Calculated properties

## Ba₂CuSi₂O₇ (space group #113)
r²SCAN shifted to the HSE06 gap results
refractive index at 589 nm (across c): 1.72
refractive index at 589 nm (along c): 1.67

## intermetallic NbW₄ (space group #12)
r²SCAN results
electrons per atom (filled shells, Nb 4d): 4.3
band centre from the Fermi level (filled shells, Nb 4d): -2.46 eV
electrons per atom (filled shells, W 5d): 4.9
band centre from the Fermi level (filled shells, W 5d): -2.81 eV

## zirconium tin chloride (ZrSnCl₆) (space group #148)
r²SCAN+rVV10 results
electron effective mass: 0.84 m_e

## potassium nickel bromide (K₂NiBr₆) (space group #225)
r²SCAN+U+rVV10 results
mean Bader basin volume (K): 21.2 Å³
mean Bader basin volume (Ni): 9.9 Å³
mean Bader basin volume (Br): 33.0 Å³

## copper aluminum silicide (Cu₄AlSi) (space group #63)
r²SCAN results
interband ε2 (0.5 eV): 99
interband ε2 (0.75 eV): 45
interband ε2 (1 eV): 23
interband ε2 (1.25 eV): 16
interband ε2 (1.5 eV): 13
interband ε2 (2 eV): 15

## barium calcium osmium oxide (Ba₂CaOs₃O₁₂) (space group #5)
r²SCAN results
volume: 13.5 Å³/atom

## La6P2Te3Se (space group C2/m)
r²SCAN+rVV10 results
states at Fermi level with spin-orbit coupling: 0.39 per eV per atom

## copper chromium titanium sulfide (Cu₂Cr₃TiS₈) (space group #166)
r²SCAN results
mean Bader basin volume (Cu): 13.3 Å³
mean Bader basin volume (Cr): 9.6 Å³
mean Bader basin volume (Ti): 8.8 Å³
mean Bader basin volume (S): 22.2 Å³

## intermetallic La₄Sc (space group #139)
r²SCAN results
log moment slope with log volume: 1.45
hydrostatic bulk modulus: 26.2 GPa

## C₁₈H₁₀Cr₂O₆ (space group #14)
r²SCAN+rVV10 results
mean Bader charge (Cr): 1.19 e
mean Bader charge (H): 0.12 e
mean Bader charge (C): 0.21 e
mean Bader charge (O): -1.23 e

## Ba₅(AsO₄)₃S (space group #11)
r²SCAN results
elastic constant (C44): 22.5 GPa
elastic constant (C55): 27.7 GPa
elastic constant (C66): 27.9 GPa
elastic constant (C15): 2.0 GPa
elastic constant (C25): 0.1 GPa
elastic constant (C35): -0.6 GPa

## V2OF5 (space group C2)
HSE results
theoretical band gap: 2.76 eV